Crystal & System & Method & Remark & Result \\
\hline
gallium zinc oxide (amorphous, 1 Ga per 2 Zn) & O atom (neighbours Ga at 1.80 Å (which has 4 O), Ga at 1.89 Å (4 O), Zn at 1.98 Å (4 O)), quenched, defect-free, sample ID 3, 1 eV broadening applied, energy calibrant: measured ZnO peak & LAK with a full core hole on r2SCAN geometries & not checked against measurements; a learned potential made the glass & oxygen K-edge photoabsorption cross section at peak 1 of 2 1.15 Mb; absolute height of the 2nd of 2 peaks in the oxygen K-edge absorption spectrum 0.41 Mb \\
indium gallium oxide (amorphous, 3 In per 1 Ga) & O atom (of a hydroxyl; neighbours In at 2.16 Å (which has 5 O), In at 2.36 Å (7 O), In at 2.47 Å (6 O); H at 0.979 Å; 0.98 Å from the defect) at interstitial H (charge +1; as a hydroxyl; nearest metals In at 2.7 Å, In at 2.7 Å, In at 2.8 Å, In at 2.9 Å and In at 3.0 Å), smeared by 1 eV, energy axis anchored to the peak position measured for ZnO & r2SCAN with a full core hole & not checked against measurements; a learned potential made the glass; includes a lasting rearrangement of the glass & oxygen K-edge photoabsorption cross section at peak 1 of 3 0.98 Mb; absolute height of the 2nd of 3 peaks in the oxygen K-edge absorption spectrum 1.43 Mb; O K-edge absorption cross section at the 3rd of 3 peaks 0.39 Mb \\
amorphous oxide with a metal composition of In:Ga:Zn = 2:1:3 & O atom (of a hydroxyl; neighbours Ga at 1.90 Å (which has 4 O), In at 2.61 Å (6 O); H at 0.984 Å; 0.98 Å from the defect) at interstitial H (charge +1; as a hydroxyl; nearest metals Ga at 2.4 Å, In at 2.6 Å, In at 2.7 Å, In at 2.8 Å and In at 3.1 Å), smeared by 1 eV, energy axis anchored to the peak position measured for ZnO & LAK with a full core hole on r2SCAN geometries & not checked against measurements; a learned potential made the glass & oxygen K-edge photoabsorption cross section at peak 1 of 3 1.04 Mb; absolute height of the 2nd of 3 peaks in the oxygen K-edge absorption spectrum 1.20 Mb; O K-edge absorption cross section at the 3rd of 3 peaks 0.36 Mb \\
indium gallium oxide (amorphous, 1 In per 2 Ga) & O atom (of a hydroxyl; neighbours Ga at 1.87 Å (which has 4 O), Ga at 1.96 Å (6 O); H at 0.976 Å; 0.98 Å from the defect) at interstitial H (charge +1; as a hydroxyl; nearest metals Ga at 2.4 Å, Ga at 2.5 Å, In at 3.0 Å, Ga at 3.2 Å and Ga at 3.3 Å), smeared by 1 eV, energy axis anchored to the peak position measured for ZnO & LAK with a full core hole on r2SCAN geometries & not checked against measurements; a learned potential made the glass; includes a lasting rearrangement of the glass & O K-edge peak absorption cross section (single peak) 1.75 Mb \\
gallium zinc oxide (amorphous, 1 Ga per 1 Zn) & O atom (neighbours Ga at 1.84 Å (which has 4 O), Zn at 1.89 Å (4 O), Zn at 2.07 Å (4 O)), quenched, defect-free, sample ID 7, 1 eV broadening applied, energy calibrant: measured ZnO peak & r2SCAN with half a core hole & not checked against measurements; a learned potential made the glass & oxygen K-edge photoabsorption cross section at peak 1 of 4 1.13 Mb; absolute height of the 2nd of 4 peaks in the oxygen K-edge absorption spectrum 0.99 Mb; O K-edge absorption cross section at the 3rd of 4 peaks 0.85 Mb; absolute height of the 4th of 4 oxygen K-edge XAS peaks 0.48 Mb \\
amorphous In-Zn oxide (In:Zn = 5:1) & O atom (neighbours In at 2.06 Å (which has 5 O), In at 2.16 Å (5 O), In at 2.32 Å (6 O); 2.36 Å from the defect) at an O vacancy (charge +2; the missing O was bonded to 4 In; nearest metals In at 2.1 Å, In at 2.2 Å, In at 2.4 Å, In at 2.8 Å and In at 3.6 Å), 1 eV broadening, energy scale calibrated to ZnO's measured peak & LAK with a full core hole on r2SCAN geometries & not checked against measurements; a learned potential made the glass & oxygen K-edge photoabsorption cross section at peak 1 of 4 0.80 Mb; absolute height of the 2nd of 4 peaks in the oxygen K-edge absorption spectrum 0.63 Mb; O K-edge absorption cross section at the 3rd of 4 peaks 0.43 Mb; absolute height of the 4th of 4 oxygen K-edge XAS peaks 0.42 Mb \\
amorphous oxide with a metal composition of In:Ga:Zn = 1:3:2 & O atom (neighbours Ga at 1.80 Å (which has 4 O), Ga at 1.86 Å (4 O), Zn at 2.05 Å (5 O); 3.01 Å from the defect) at an O vacancy (charge 0; the missing O was bonded to 1 In and 2 Ga; nearest metals Ga at 1.8 Å, In at 1.8 Å, Ga at 2.8 Å, Ga at 3.3 Å and Zn at 3.3 Å), smeared by 1 eV, energy axis anchored to the peak position measured for ZnO & r2SCAN with a full core hole & not checked against measurements; a learned potential made the glass & oxygen K-edge photoabsorption cross section at peak 1 of 4 0.92 Mb; absolute height of the 2nd of 4 peaks in the oxygen K-edge absorption spectrum 0.68 Mb; O K-edge absorption cross section at the 3rd of 4 peaks 0.82 Mb; absolute height of the 4th of 4 oxygen K-edge XAS peaks 0.47 Mb \\
amorphous oxide with a metal composition of In:Ga:Zn = 1:3:6 & O atom (neighbours Zn at 1.96 Å (which has 4 O), Zn at 1.97 Å (4 O), Ga at 2.01 Å (5 O), In at 2.13 Å (5 O)), quenched, defect-free, sample ID 5, 1 eV broadening applied, energy calibrant: measured ZnO peak & r2SCAN with half a core hole & not checked against measurements; a learned potential made the glass & oxygen K-edge photoabsorption cross section at peak 1 of 4 1.12 Mb; absolute height of the 2nd of 4 peaks in the oxygen K-edge absorption spectrum 0.86 Mb; O K-edge absorption cross section at the 3rd of 4 peaks 0.75 Mb; absolute height of the 4th of 4 oxygen K-edge XAS peaks 0.49 Mb \\
amorphous Ga$_{2}$O$_{3}$ (a-Ga$_{2}$O$_{3}$) & O atom (neighbours Ga at 1.89 Å (which has 4 O), Ga at 1.91 Å (4 O), Ga at 2.01 Å (5 O); 1.68 Å from the defect) at an O vacancy (charge +2; the missing O was bonded to 3 Ga; nearest metals Ga at 1.6 Å, Ga at 2.0 Å, Ga at 2.1 Å, Ga at 3.6 Å and Ga at 3.6 Å), smeared by 1 eV, energy axis anchored to the peak position measured for ZnO & LAK with a full core hole on r2SCAN geometries & not checked against measurements; a learned potential made the glass; includes a lasting rearrangement of the glass & oxygen K-edge photoabsorption cross section at peak 1 of 2 1.18 Mb; absolute height of the 2nd of 2 peaks in the oxygen K-edge absorption spectrum 0.54 Mb \\
amorphous In$_{2}$O$_{3}$ (a-In$_{2}$O$_{3}$) & O atom (neighbours In at 2.15 Å (which has 5 O), In at 2.22 Å (6 O), In at 2.23 Å (5 O), In at 2.33 Å (6 O)), quenched, defect-free, sample ID 5, 1 eV broadening applied, energy calibrant: measured ZnO peak & r2SCAN with a full core hole & not checked against measurements; a learned potential made the glass & oxygen K-edge photoabsorption cross section at peak 1 of 4 1.34 Mb; absolute height of the 2nd of 4 peaks in the oxygen K-edge absorption spectrum 0.76 Mb; O K-edge absorption cross section at the 3rd of 4 peaks 0.60 Mb; absolute height of the 4th of 4 oxygen K-edge XAS peaks 0.47 Mb \\
indium gallium oxide (amorphous, 2 In per 1 Ga) & O atom (neighbours Ga at 1.86 Å (which has 3 O), In at 2.06 Å (5 O), In at 2.11 Å (5 O); 2.39 Å from the defect) at an O vacancy (charge 0; the missing O was bonded to 2 In and 1 Ga; nearest metals Ga at 1.6 Å, In at 1.9 Å, In at 2.6 Å, Ga at 3.1 Å and In at 3.6 Å), smeared by 1 eV, energy axis anchored to the peak position measured for ZnO & LAK with a full core hole on r2SCAN geometries & not checked against measurements; a learned potential made the glass & oxygen K-edge photoabsorption cross section at peak 1 of 3 0.76 Mb; absolute height of the 2nd of 3 peaks in the oxygen K-edge absorption spectrum 0.88 Mb; O K-edge absorption cross section at the 3rd of 3 peaks 0.39 Mb \\
amorphous oxide with a metal composition of In:Ga:Zn = 2:1:2 & O atom (neighbours Ga at 1.82 Å (which has 4 O), Zn at 2.01 Å (4 O), In at 2.28 Å (5 O), In at 2.46 Å (6 O); 3.28 Å from the defect) at an O vacancy (charge +2; the missing O was bonded to 3 In; nearest metals In at 2.3 Å, In at 2.4 Å, In at 2.5 Å, Zn at 3.2 Å and In at 3.4 Å), smeared by 1 eV, energy axis anchored to the peak position measured for ZnO & LAK with a full core hole on r2SCAN geometries & not checked against measurements; a learned potential made the glass; includes a lasting rearrangement of the glass & oxygen K-edge photoabsorption cross section at peak 1 of 2 1.15 Mb; absolute height of the 2nd of 2 peaks in the oxygen K-edge absorption spectrum 0.68 Mb \\
amorphous In-Ga-Zn oxide (In:Ga:Zn = 4:1:1) & O atom (neighbours In at 2.10 Å (which has 6 O), In at 2.13 Å (6 O), In at 2.18 Å (5 O), In at 2.39 Å (4 O); 3.07 Å from the defect) at an O vacancy (charge 0; the missing O was bonded to 4 In; nearest metals In at 1.9 Å, In at 2.2 Å, In at 2.3 Å, In at 2.7 Å and In at 3.9 Å), 1 eV broadening, energy scale calibrated to ZnO's measured peak & LAK with a full core hole on r2SCAN geometries & not checked against measurements; a learned potential made the glass & oxygen K-edge photoabsorption cross section at peak 1 of 2 0.52 Mb; absolute height of the 2nd of 2 peaks in the oxygen K-edge absorption spectrum 1.07 Mb \\
amorphous In-Ga oxide (In:Ga = 1:5) & O atom (neighbours Ga at 1.86 Å (which has 5 O), Ga at 1.89 Å (5 O), In at 2.11 Å (6 O)), defect-free, quenched sample 4, 1 eV broadening, energy scale calibrated to ZnO's measured peak & r2SCAN with half a core hole & not checked against measurements; a learned potential made the glass & oxygen K-edge photoabsorption cross section at peak 1 of 3 1.18 Mb; absolute height of the 2nd of 3 peaks in the oxygen K-edge absorption spectrum 1.03 Mb; O K-edge absorption cross section at the 3rd of 3 peaks 1.02 Mb \\
amorphous In-Ga-Zn oxide (In:Ga:Zn = 3:2:1) & O atom (neighbours Ga at 2.09 Å (which has 5 O), In at 2.12 Å (5 O), In at 2.13 Å (6 O), In at 2.24 Å (6 O)), defect-free, quenched sample 4, 1 eV broadening, energy scale calibrated to ZnO's measured peak & r2SCAN with a full core hole & not checked against measurements; a learned potential made the glass & oxygen K-edge photoabsorption cross section at peak 1 of 2 1.22 Mb; absolute height of the 2nd of 2 peaks in the oxygen K-edge absorption spectrum 1.01 Mb \\
indium zinc oxide (amorphous, 1 In per 1 Zn) & O atom (neighbours Zn at 1.87 Å (which has 4 O), Zn at 1.95 Å (4 O), In at 2.03 Å (5 O)), quenched, defect-free, sample ID 5, 1 eV broadening applied, energy calibrant: measured ZnO peak & LAK with a full core hole on r2SCAN geometries & not checked against measurements; a learned potential made the glass & oxygen K-edge photoabsorption cross section at peak 1 of 4 0.83 Mb; absolute height of the 2nd of 4 peaks in the oxygen K-edge absorption spectrum 0.66 Mb; O K-edge absorption cross section at the 3rd of 4 peaks 0.55 Mb; absolute height of the 4th of 4 oxygen K-edge XAS peaks 0.43 Mb \\
amorphous oxide with a metal composition of In:Ga:Zn = 1:2:1 & O atom (neighbours Ga at 1.77 Å (which has 3 O), Zn at 1.98 Å (4 O), In at 2.10 Å (5 O); 3.03 Å from the defect) at an O vacancy (charge 0; the missing O was bonded to 1 In and 2 Ga; nearest metals Ga at 1.6 Å, In at 1.9 Å, Ga at 2.4 Å, Zn at 2.8 Å and In at 3.6 Å), smeared by 1 eV, energy axis anchored to the peak position measured for ZnO & r2SCAN with half a core hole & not checked against measurements; a learned potential made the glass & oxygen K-edge photoabsorption cross section at peak 1 of 3 0.83 Mb; absolute height of the 2nd of 3 peaks in the oxygen K-edge absorption spectrum 1.11 Mb; O K-edge absorption cross section at the 3rd of 3 peaks 0.44 Mb \\
amorphous In-Ga-Zn oxide (In:Ga:Zn = 2:1:1) & O atom (neighbours Zn at 2.07 Å (which has 4 O), In at 2.15 Å (5 O), In at 2.26 Å (5 O), In at 2.35 Å (6 O)), defect-free, quenched sample 5, 1 eV broadening, energy scale calibrated to ZnO's measured peak & r2SCAN with a full core hole & not checked against measurements; a learned potential made the glass & oxygen K-edge photoabsorption cross section at peak 1 of 3 0.97 Mb; absolute height of the 2nd of 3 peaks in the oxygen K-edge absorption spectrum 0.90 Mb; O K-edge absorption cross section at the 3rd of 3 peaks 0.36 Mb \\
non-crystalline InGaZnO$_{4}$ formed by cooling at 3 kelvin per picosecond & O atom (neighbours Ga at 1.85 Å (which has 4 O), Ga at 1.90 Å (3 O), In at 2.16 Å (5 O); 2.93 Å from the defect) at an O vacancy (charge 0; the missing O was bonded to 1 In, 1 Ga and 1 Zn; nearest metals Ga at 1.6 Å, Zn at 1.6 Å, In at 1.9 Å, Ga at 3.5 Å and Ga at 3.6 Å), smeared by 1 eV, energy axis anchored to the peak position measured for ZnO & LAK with a full core hole on r2SCAN geometries & not checked against measurements; a learned potential made the glass & oxygen K-edge photoabsorption cross section at peak 1 of 3 1.17 Mb; absolute height of the 2nd of 3 peaks in the oxygen K-edge absorption spectrum 0.84 Mb; O K-edge absorption cross section at the 3rd of 3 peaks 0.52 Mb \\
indium zinc oxide (amorphous, 1 In per 3 Zn) & O atom (neighbours Zn at 1.85 Å (which has 4 O), Zn at 1.87 Å (4 O), Zn at 1.89 Å (4 O)), quenched, defect-free, sample ID 6, 1 eV broadening applied, energy calibrant: measured ZnO peak & r2SCAN with half a core hole & not checked against measurements; a learned potential made the glass & oxygen K-edge photoabsorption cross section at peak 1 of 3 0.99 Mb; absolute height of the 2nd of 3 peaks in the oxygen K-edge absorption spectrum 0.84 Mb; O K-edge absorption cross section at the 3rd of 3 peaks 0.67 Mb \\
indium zinc oxide (amorphous, 2 In per 1 Zn) & O atom (neighbours In at 2.07 Å (which has 5 O), In at 2.13 Å (5 O), In at 2.17 Å (5 O), In at 2.42 Å (6 O); 3.99 Å from the defect) at an O vacancy (charge +2; the missing O was bonded to 2 In and 1 Zn; nearest metals Zn at 1.5 Å, In at 2.1 Å, Zn at 2.7 Å, In at 2.9 Å and Zn at 3.1 Å), smeared by 1 eV, energy axis anchored to the peak position measured for ZnO & r2SCAN with a full core hole & not checked against measurements; a learned potential made the glass & oxygen K-edge photoabsorption cross section at peak 1 of 2 0.86 Mb; absolute height of the 2nd of 2 peaks in the oxygen K-edge absorption spectrum 1.01 Mb \\
amorphous oxide with a metal composition of In:Ga:Zn = 1:4:1 & O atom (neighbours Ga at 1.84 Å (which has 4 O), Zn at 1.92 Å (4 O), In at 2.26 Å (5 O)), quenched, defect-free, sample ID 5, 1 eV broadening applied, energy calibrant: measured ZnO peak & r2SCAN with half a core hole & not checked against measurements; a learned potential made the glass & oxygen K-edge photoabsorption cross section at peak 1 of 2 1.16 Mb; absolute height of the 2nd of 2 peaks in the oxygen K-edge absorption spectrum 0.55 Mb \\
amorphous oxide with a metal composition of In:Ga:Zn = 5:1:6 & O atom (of a hydroxyl; neighbours In at 2.12 Å (which has 5 O), In at 2.14 Å (5 O), In at 2.63 Å (6 O); H at 0.991 Å; 0.99 Å from the defect) at interstitial H (charge +1; as a hydroxyl; nearest metals Ga at 2.6 Å, In at 2.7 Å, In at 2.8 Å, In at 2.9 Å and Zn at 3.3 Å), smeared by 1 eV, energy axis anchored to the peak position measured for ZnO & r2SCAN with a full core hole & not checked against measurements; a learned potential made the glass & oxygen K-edge photoabsorption cross section at peak 1 of 3 0.78 Mb; absolute height of the 2nd of 3 peaks in the oxygen K-edge absorption spectrum 1.48 Mb; O K-edge absorption cross section at the 3rd of 3 peaks 0.36 Mb \\
amorphous oxide with a metal composition of In:Ga:Zn = 1:1:2 & O atom (of a hydroxyl; neighbours Ga at 1.93 Å (which has 4 O), Zn at 2.06 Å (4 O), In at 2.31 Å (6 O); H at 0.982 Å; 0.98 Å from the defect) at interstitial H (charge +1; as a hydroxyl; nearest metals Ga at 2.4 Å, Zn at 2.5 Å, Ga at 2.7 Å, Zn at 2.8 Å and In at 2.9 Å), smeared by 1 eV, energy axis anchored to the peak position measured for ZnO & r2SCAN with half a core hole & not checked against measurements; a learned potential made the glass & O K-edge peak absorption cross section (single peak) 1.38 Mb \\